First-principles data

Formula; Symmetry; System; Functional; Remark; d_min(O–Al), q = +1 [Å]; off-center displacement of O (charge state +1) [Å]; d_min(O–Al), q = -1 [Å]; off-center displacement of O (charge state -1) [Å]
Al7BN8; Cm; substitutional O impurity at the N site, an ordered alloy, on the 2a site with 1 B + 3 Al neighbours at a mean 1.83 Å; DD-RSH-CAM; this charge state isn't settled; 1.81; 0.53; 1.80; 0.53